According to G0W0+BSE, Y2Se3 [P-3m1] (+0.75% shear strain between [1-100] and [0001]) has a median photon energy hν for optical transitions of 4.804 eV.